Q: What does transition-state theory on RPBE//r2SCAN+rVV10 give for the reaction O-SnBr3* + H2O → O-SnBr2(OH)* + HBr (co-reactant's ligand exchange; following O-H* + SnBr4 → O-SnBr3* + HBr; the grafted Sn is bonded to one O of the surface) on α-cristobalite SiO2(101) with 4.9 single silanols per nm² (1.63 nm² cell) (remark: r2SCAN+rVV10 missed its lab check on barriers)?
A: The lg(r/s⁻¹) per vacant site for reaction from the gas phase at 100 °C and 1 Torr is -8.2, the lg(r/s⁻¹) per vacant site for reaction from the gas phase at 200 °C and 1 Torr is -6.4, the lg(r/s⁻¹) per vacant site for reaction from the gas phase at 300 °C and 1 Torr is -5.2, the lg(r/s⁻¹) per vacant site for reaction from the gas phase at 400 °C and 1 Torr is -4.4, the log10(k/s⁻¹) from the adsorbed state at 100 °C is 0.0 and the log10(k/s⁻¹) from the adsorbed state at 200 °C is 2.5.

Task: estimate the r2SCAN+rVV10 on rescaled r2SCAN geometries result for interstitial P (P_i) in Ti2AlC in #194 (most stable site, P next to 3 Al and 6 Ti, P taken from PH3 with release of H2) (remark: not checked against measurements).
Answer: E_sol (no ZPE) -0.68 eV and energy of solution corrected for zero-point vibrations using r2SCAN frequencies -0.86 eV

Q: What does RPBE//rev-vdW-DF2 give for the reaction HfHCpN* → HfCpN* + H* on Hf/N-terminated HfN(100)?
A: The transition-state energy relative to the adsorbed reactant is 1.28 eV.

Q: What does r2SCAN give for Hf on Al's site next to a vacancy of N in wurtzite AlN in P63mc (net spin 1 μB at charge +1 and 2 μB at charge 0) (remark: from an extrapolated curve; such barriers missed their lab check, and real ones can be far lower)?
A: The classical barrier for hole capture at charge state 0 (configuration-coordinate diagram) is 1.85 eV.

Q: What does RPBE give for Mn at the Ru(0001)/N-terminated wurtzite AlN(000-1) coincidence interface (one solute atom per 0.76 nm², matched at 4:3 surface cells, rotated by 30°, AlN strained by 0.5% and 0.5%) (remark: not checked against measurements; an idealized interface, with no sites tried inside the AlN)?
A: The energy change on moving the solute from a substitutional site in bulk Ru to the most stable segregation site is -0.48 eV.

Task: estimate the r2SCAN on HSE06 geometries result for a S-on-O substitution (S_O) in corundum (Al2O3) (charge +1, spin 1/2, about C2 symmetry, nucleus: O with 4 Al at 1.84 to 2.06 Å, 2.74 Å from the atom with the most spin, mean of 2 alike) (remark: this charge is never the stable one; in a test radical the isotropic part was over 25% off the all-electron value).
Answer: isotropic hyperfine parameter a for ¹⁷O -3.32 MHz and electron–nuclear dipolar coupling constant T for ¹⁷O (A∥ = A_iso + 2T) -2.56 MHz

Task: estimate the optB86b-vdW result for a parallel bilayer of GaSe sliding from AbbA BccB to AbbA CaaC stacking (under a vertical pressure of 8 GPa, sites lettered from the bottom, anions in capitals) (remark: not checked against measurements).
Answer: lattice parameter fixed to that of the isolated monolayer 3.773 Å, change in the electrostatic potential step (top vacuum minus bottom vacuum) 123.7 mV, 2D switchable OOP polarization (half the absolute change in dipole moment per area) 0.548 pC/m, monolayer (1L) 2D stiffness C11 73.6 N/m and monolayer (1L) 2D stiffness C12 16.7 N/m

Task: estimate the rev-vdW-DF2 result for the elementary step MoOCl4(ads) + Si(ads) → MoOCl3(ads) + SiCl(ads) on Si-terminated Mo3Si(110) at a precoverage of 8.9 Si nm⁻² (1.35 nm² cell) (remark: this method missed its lab check on clean surfaces' barriers; only an estimate, as no saddle converged; it binds differently on the clean surface).
Answer: difference in gas-referenced transition-state energy between the covered and clean surfaces (covered − clean) 1.26 eV

Task: estimate the harmonic transition-state theory on RPBE//rev-vdW-DF2 result for Pt(CH2CHCH2)2* + H* → Pt(CH2CHCH2)* + CH3CHCH2* on Pt(111) (remark: the saddle is only one stage's, and another may be higher; DFT didn't follow the whole path).
Answer: log10(k_f/s⁻¹) at 200 °C, per site at unit coverages 4.1, log10(k_f/s⁻¹) at 300 °C, per site at unit coverages 5.8, log10(k_f/s⁻¹) at 400 °C, per site at unit coverages 7.1 and log10 k_b (s⁻¹ per site, unit coverages) at 300 °C 2.8

Q: What does HSE06 on r2SCAN geometries give for GaSb in #216 (in tension along [211], other stresses relaxed) (remark: the same calculation in r2SCAN missed its lab check)?
A: The ideal tensile strength estimated at the r2SCAN peak strain is 10.2 GPa.

Task: estimate the HISS result for a pair made of a N-on-C substitution and an O-on-C substitution (N_C–O_C) in 4H-SiC (on the hexagonal site of C and the quasi-cubic site of C, net spin 0 μB at charge +1 and 1 μB at charge 0, in a metastable form at charge +1) (remark: one charge is never the lowest (negative U); one vibration describes it poorly; from an extrapolated curve; such barriers missed their lab check, and real ones can be far lower).
Answer: E_b,n (classical, CC diagram, q = +1 before capture) 0.15 eV and Marcus activation energy for electron capture by the defect in charge state +1 0.10 eV

Q: What does rev-vdW-DF2//r2SCAN+rVV10 give for the etch step *Zn + *SH + HF(g) + H2O(g) → *Zn-F + H2O(g) + H2S(g) (HF turning SH into H2S, with H2O as the proton's relay) on zinc-blende ZnS(110) with one H2S per top-layer Zn, one third dissociated into SH and H (1.22 nm² cell) (remark: not checked against measurements; a lower path may exist; the reference surface relaxed to a lower form)?
A: The activation energy from the adsorbed state is 1.06 eV and the TS energy relative to separated reactants is -0.03 eV.

Task: estimate the rev-vdW-DF2 result for the H adatom on I-precovered, Si-terminated NbSi2(10-12) (5.2 I/nm²) (1.53 nm² cell).
Answer: q_ads (Bader) -0.62 e, work function change upon adsorption, ΔΦ 0.05 eV and highest harmonic wavenumber of the adsorbate 1973 cm⁻¹

Q: What does r2SCAN+rVV10 give for the etch step *HfBr3 + HBr(g) → *HfBr3-Br + H (on 1 O), where Br is shared with Hf and Hf (HBr splitting its H-Br bond; once the site has reacted with 3 HBr) on clean amorphous HfO2 surface (1.19 nm² cell) (remark: one patch of a glass that a learned potential made; the saddle covers only a later part of the step; the saddle may be that of another motion)?
A: The zero-point energy correction to the activation barrier, measured from the initial state of the path is -0.01 eV and the ZPE correction to the transition-state energy (vs. separated reactants) is 0.11 eV.

Q: What does TASK on r2SCAN+rVV10 geometries give for a metal-ferroelectric-metal stack of (001)-oriented P4mm PbZr0.5Ti0.5O3 and Pd(001) electrodes at zero bias (16 cation planes thick, ending in (Zr,Ti)O2 below and PbO above, ordered alloy, fcc Pd strained to fit the film, single domain, polarized toward the top interface) (remark: not checked against measurements; sensitive to the k-mesh; sensitive to spin)?
A: The internal electric field along the film normal (positive along the polarization) is 0.6 MV/cm.

Q: What does HSE06 give for Si on Hf's site near the interface of monoclinic HfO2(001) on amorphous SiO2 (5.8 Å into the monoclinic HfO2 from interface 1, at a site bonded to 7 O) (remark: one site in one model; this method missed its lab check)?
A: The thermodynamic transition level ε(0/-1) referenced to the valence band maximum of monoclinic HfO2 is 4.93 eV, the (0/-1) defect level below E_C of monoclinic HfO2 is 0.75 eV, the ε(0/-1) − E_VBM, a-SiO2 is 5.49 eV, the trap level (0/-1) below E_C of a-SiO2 is 1.98 eV, the thermodynamic transition level ε(-1/-2) referenced to the valence band maximum of monoclinic HfO2 is 4.95 eV and the (-1/-2) defect level below E_C of monoclinic HfO2 is 0.74 eV.

Task: estimate the r2SCAN result for an In atom (bonded to 6 O; 3.53 Å from the defect) at interstitial H (charge +1; as a hydroxyl; nearest metals Ga at 2.5 Å, Zn at 2.6 Å, Zn at 2.8 Å, In at 2.9 Å and In at 2.9 Å) in amorphous In-Ga-Zn-O (In:Ga:Zn = 2:3:1) (remark: not checked against measurements; a learned potential made the glass; without the cell's charged background, about 0.2 eV higher per unit of positive charge; with the core hole its sign may differ).
Answer: initial-state chemical shift of the In 1s binding energy from its mean in the defect-free film -0.07 eV and initial-state ΔBE(In 1s) vs. the same atom without the defect 0.03 eV

Q: What does r2SCAN give for an excess nitrogen atom in a-Ta75Si25 (mean over cells, at the most stable site) (remark: a most stable site has a host atom moved to another place, and a lower one may have been missed; a learned potential made the glass)?
A: The distance from N to the nearest host atom is 2.11 Å and the CN(N) is 6.

Task: estimate the HSE06 result for C on Si's site next to Hf on Si's site in beta-Si3N4 in P63/m (net spin 0 μB at charge 0 and 1 μB at charge -1).
Answer: trap level E_t − E_v (0/-1) 3.50 eV and trap depth E_c − E_t (0/-1) 2.27 eV

Q: What does HSE06-D3(BJ)//r2SCAN+rVV10 with a CCSD(T) cluster correction give for the etch step (*Si)2(*SiH)Si• + CH3Cl(g) → (*Si)2(*SiH)SiCl + CH3(g) (the dangling bond taking Cl from CH3Cl) on Si(100)-2×1 with the dangling bond of every dimer atom saturated by one H (1.18 nm² cell) (remark: not checked against measurements)?
A: The adsorption energy ΔE_ads of the unreacted species (more negative = more strongly bound) is -0.26 eV, the net energy change from isolated reactants to isolated products is -0.56 eV, the ΔE_rxn from isolated reactants to adsorbed products (before desorption) is -0.62 eV and the desorption energy E_des of the volatile product is 0.06 eV.

Task: estimate the DD-PBE0 result for an O vacancy in amorphous In-W oxide (In:W = 14:1) (18 sampled sites that can trap electrons, Fermi level at the conduction band minimum) (remark: a learned potential made the glass; not checked against measurements; single trapped electrons weren't searched, and may be lower in hybrids).
Answer: percentage of sites with q = +2 as the lowest-energy charge state 67 % and percentage of sites with q = 0 as the lowest-energy charge state 33 %

Q: What does transition-state theory on ωB97M-V//r2SCAN+rVV10 give for the ligand transfer O* + SiF4 → O-SiF3* + F*, which hands F to a top Y atom (originally bonded to 5 O) on adsorbate-free Y2O3(111) (bixbyite) (1.94 nm² cell) (remark: not checked against measurements; the barrier may be largely the molecule's release from another site; the ligand ends on another atom)?
A: The log10(k/s⁻¹) from the adsorbed state at 150 °C is 9.4, the log10(k/s⁻¹) from the adsorbed state at 250 °C is 10.2 and the log10(k/s⁻¹) from the adsorbed state at 350 °C is 10.7.

Q: What does ωB97X-D3(BJ) give for the transition state of the gas-phase abstraction Mo((CH3)3CN)2Cl2 + CH3 → Mo(CH3C(CH2)(CH3)N)((CH3)3CN)Cl2 + CH4 (doublet path)?
A: The d(C–H) of the breaking bond is 1.34 Å, the Mayer bond order of the breaking C–H bond is 0.50, the r_C–H (forming bond) is 1.35 Å and the Mayer bond order between the bond-forming C and H atoms is 0.56.

Task: estimate the r2SCAN on r2SCAN+rVV10 geometries result for an N atom (bonded to 2 C and Si, and to La of the surface; one of 2 alike) of intact adsorbed SiMe2(NMe2)2 on clean hexagonal La2O3(0001) (coverage 0.83 per nm²).
Answer: ground-state q_Bader(N) -1.38 e

Q: What does harmonic transition-state theory on RPBE//rev-vdW-DF2 give for the reaction Ti(C2H5)CpCl2* → TiCpCl2* + C2H5* on Al-terminated γ-TiAl(110) (remark: may include the slab's own magnetism; the program warned about an electronic state)?
A: The base-10 logarithm of the forward reaction rate constant in s⁻¹ at 200 °C is 7.9, the base-10 logarithm of the forward reaction rate constant in s⁻¹ at 300 °C is 9.0, the base-10 logarithm of the forward reaction rate constant in s⁻¹ at 400 °C is 9.7 and the log10 k_b (s⁻¹ per site, unit coverages) at 300 °C is -0.1.

Task: estimate the optB86b-vdW result for a bilayer of GaSe-type GaInS2 (S-Ga-In-S from the bottom) on PtSe2 in AbC BaaB stacking (sites lettered from the bottom, anions in capitals, strained to a common lattice) (remark: not checked against measurements; sensitive to the choice of valence shells).
Answer: energy relative to AbC AccA stacking -1.94 meV per unit cell and perpendicular distance between facing atomic planes of neighbouring layers 3.008 Å

Q: What does ωB97X-D3(BJ) give for the gas-phase protolysis Nb(N(CH3)2)5 + CH3CH(CH3)OH → Nb(CH3CH(CH3)O)(N(CH3)2)4 + HN(CH3)2?
A: The r_Nb–O (new bond in product 1) is 1.94 Å, the Nb–O Mayer bond order in the first product (new bond) is 0.89, the Hirshfeld atomic charge of niobium in product 1 is 0.88 e, the H-N bond length in the second product (bond formed by the reaction) is 1.01 Å and the Mayer's bond order for the new hydrogen-nitrogen bond in the second-listed product is 0.98.

Q: What does r2SCAN ΔSCF on r2SCAN+rVV10 geometries give for a surface In atom (bonded to 3 As, and to Cl of the adsorbate; 0.3 Å below the adsorbate-free surface's top heavy atom) beside the adsorbed product of the step HfCl4 → HfCl3* + Cl* on bare InAs(110) (coverage 0.64 per nm²) (remark: its lab check passed, but had no case like this; the product may have lower forms)?
A: The ΔE_B(In 3d5/2) relative to the substrate line is 0.10 eV, the initial-state contribution to the In 3d5/2 core-level shift relative to the substrate peak is -0.19 eV and the In 3d5/2 core-level shift from the substrate line (final-state part only) is 0.29 eV.

Q: What does r2SCAN give for a Ga atom (bonded to 4 O at 1.83 to 1.88 Å) (the higher in coupling of 2 such) in amorphous In-Ga-Zn-O (In:Ga:Zn = 3:2:1) (defect-free, quenched sample 3) (remark: such values missed their lab check; a learned potential made the glass; the sign means little, as η is near 1)?
A: The ⁷¹Ga NMR quadrupolar coupling parameter C_Q is 18.5 MHz and the η (EFG) is 1.

Task: estimate the r2SCAN+rVV10 on rescaled rev-vdW-DF2 geometries result for substitutional Rh on one Al site 2.8 Å below the Al-terminated RuAl(100) surface (remark: the same calculation in rev-vdW-DF2 missed its lab check on pure metals).
Answer: substitution energy E_sub (Rh on the Al site, elemental solid reference states) 2.22 eV and segregation energy relative to the equivalent site 5.8 Å below the surface (negative if this site is favored) -0.16 eV

Q: What does HSE06 give for a pair made of a F-on-O substitution and a Mg-on-Zr substitution (F_O–Mg_Zr) in monoclinic ZrO2 in #14 (in its lowest form at each charge) (remark: not checked against measurements)?
A: The defect relaxation volume in charge state -1 at E_F = E_VBM is -0.2 Å3, the relaxation volume in charge state -1 with the Fermi level at the conduction band minimum is 0.4 Å3, the sensitivity of the defect formation energy to biaxial tensile strain in the (001) plane, charge state -1, electron chemical potential at the VBM is -6 meV/% and the strain coefficient of the formation energy for uniaxial stress along [100], tension positive, charge state q = -1, E_F = VBM is -41 meV/%.

Task: estimate the binary-encounter-Bethe (BEB) theory on G0W0 levels//ωB97X-D3(BJ) result for gaseous Sc(NEtMe)2(OH) (name: bis(ethylmethylamido)(hydroxo)scandium) (remark: not checked against measurements).
Answer: 8 eV total electron ionisation (EI) cross-section 0.0342 Å², 10 eV total electron ionisation (EI) cross-section 0.822 Å², 12 eV total electron ionisation (EI) cross-section 1.99 Å², 15 eV total electron ionisation (EI) cross-section 5.09 Å², 20 eV total electron ionisation (EI) cross-section 11.6 Å² and 30 eV total electron ionisation (EI) cross-section 20.8 Å²